DFT-LDA gives triclinic Y3CuSe6 (P-1) a volume of 23 Å³/atom. r²SCAN gives tetragonal Gd2BiO2 (I4/mmm) ((001) biaxial strain, ε = +1%) a volume of 21 Å³/atom.